{"compound": "AlN (aluminum nitride)", "space_group": "#186", "system": "γ-line for a rigid shift of 1/3[1̄21̄0] on the (101̄0) plane, between atomic planes 1.75 Å apart, under 3% compressive strain along the plane's normal, counting the work against that constant stress", "method": "HSE06 on r2SCAN geometries", "remark": "not checked against measurements", "unstable stacking fault energy γ_usf with relaxation only normal to the slip plane [mJ/m²]": 3009}
{"compound": "slab model of the orthorhombic Pca21 ZrO₂ (101) surface (free-standing, 6 cation layers)", "system": "polar axis c, with 3 H2O taken up on each face and 1 × (H⁺ taken off on the positive face and H⁺ added on the negative face) per 37 Å² cell", "method": "r2SCAN+rVV10", "remark": "not checked against measurements", "surface energy γ (mean of both faces, relative to the crystal and free H2O at 0 K) [J/m²]": -0.10, "ΔE vs. bulk m-phase (P21/c) and free H₂O at 0 K [meV per cation]": -4.5, "parent bulk phase energy with the monoclinic (P21/c) bulk set to zero [meV per cation]": 34.8, "ΔE per cell for H₂O uptake by the bare film (ΔE < 0 is favorable) [eV]": -9.978}
{"compound": "amorphous In-Ga-Zn-O (In:Ga:Zn = 4:2:3)", "system": "O atom (bonded to 3 In and 1 Ga; 2.78 Å from the defect) at interstitial H (charge -1; as a hydroxyl; nearest metals Zn at 2.4 Å, Ga at 2.5 Å, Zn at 3.0 Å, In at 3.2 Å and Ga at 3.3 Å)", "method": "LAK on r2SCAN geometries", "remark": "such values missed their lab check; a learned potential made the glass; it may ionize in a larger cell; metals trap two of the electrons, and in HSE06 such forms are almost never as stable as charge +1; includes a lasting rearrangement of the glass", "nuclear quadrupole coupling constant C_Q of ¹⁷O [MHz]": -2.67}
{"compound": "aqueous [SnF4(OH)2]²⁻", "system": "octahedral, singlet", "method": "ωB97M-V/SMD//B3LYP-D4 with no outer waters", "HOMO eigenvalue [eV]": -10.631, "lowest unoccupied MO energy (orbital may be spatially diffuse) [eV]": 0.562, "continuum solvation free energy ΔG_solv [kJ mol⁻¹]": -864.5, "dipole moment relative to the centre of mass [D]": 2.40}